DFT results

According to DFT (PBEsol), the band of the bend of CH bonded to two C and Hf (the 5th highest in wavenumber of 5 such; 3 modes per cell) at the reacting site before the step O-H* + O-Hf(C5H5)(NMe2)2* → (O)2Hf(C5H5)(NMe2)* + HNMe2 (earlier: HfCp(NMe2)3 binds at O-H and loses NMe2 as HNMe2) on amorphous SiO2 with 4.1 OH per nm² (1.5 nm² cell) (remark: not checked against measurements; one small patch, and a learned potential made the glass; rough, from few k-points) has an IR intensity per cell summed over both in-plane directions of 51 km/mol.

At the DFT (PBEsol) level, the band of the O-H stretch of OH bonded to two Hf (the higher in wavenumber of 2 such; one mode per cell) at the reacting site after the step O-HfCl3* + H2O → O-HfCl2(OH)* + HCl (earlier: HfCl4 binds at O-H and loses Cl as HCl) on (-111) facet of monoclinic HfO2 hydroxylated to 2.3 terminal and 2.3 bridging OH sites per nm² (supercell cross-section 1.3 nm²) (remark: not checked against measurements; the product may have lower forms) shows an IIR per cell (E ⊥ surface) of 0.0 km/mol.

At the DFT (PBEsol) level, the band of the rock of CH3 bonded to N (mixed with the antisymmetric N-C stretch of CH3 bonded to N; the 2nd highest in wavenumber of 4 such; 3 modes per cell) at the reacting site after the step N-H* + HfCp(NMe2)3 → N-Hf(C5H5)(NMe2)2* + HNMe2 on NH2/NH-terminated β-Si3N4(0001) (6.0 NH2 nm⁻², 6.0 NH nm⁻²) (supercell cross-section 1.5 nm²) (remark: not checked against measurements; the product may have lower forms; rough, from few k-points) shows an IR intensity per cell summed over both in-plane directions of 57 km/mol.

At the r2SCAN+rVV10 level, the band of the wag of SiH2 bonded to C and Ge (mixed with the rock of CH3 bonded to Si; one mode per cell) at the reacting site after the step SiH3CH3(g) → SiH2CH3* + H* (at neighbouring atoms of two dimers in one row (bare Ge and bare Ge)) on clean Si(001)-2×1 (2.4 nm² cell) (remark: not checked against measurements; this method's intensities are noisy on Si and Ge, and weak ones by twofold or more; the product may have lower forms) shows an IIR per cell (E ⊥ surface) of 3.3 km/mol.

At the DFT (PBEsol) level, the band of the bend of OH bonded to two Al (the 2nd highest in wavenumber of 3 such; one mode per cell) at the reacting site before the step O-H* + HfCl4 → O-HfCl3* + HCl on hydroxylated α-Al2O3(0001), with 15.3 bridging OH per nm² (1.4 nm² cell) (remark: not checked against measurements; less sure, as it couples to atoms that were held) shows an IIR per cell (E ⊥ surface) of 0.0 km/mol.

According to DFT (PBEsol), the band of the Ge-H stretch of GeH bonded to three Ge (one mode per cell) at the reacting site before the step Ge-H* + HfCl4 → Ge-Cl* + HfHCl3 on H-terminated Ge(100)-(2×1) (one H per dimer atom) (supercell cross-section 1.3 nm²) (remark: not checked against measurements; rough, from few k-points) has an IR intensity per cell summed over both in-plane directions of 38 km/mol.

At the DFT (PBEsol) level, the band of the symmetric Si-C stretch of CH3 bonded to Si (one mode per cell) at the reacting site after the step Si-H* + SiMe3(NMe2) → Si-SiMe3* + HNMe2 on Si0.5Ge0.5(100)-(2×1), with one H on each dimer atom (1.2 nm² cell) (remark: not checked against measurements; one random arrangement of the alloy; the product may have lower forms) shows an IIR per cell (E ⊥ surface) of 4.7 km/mol.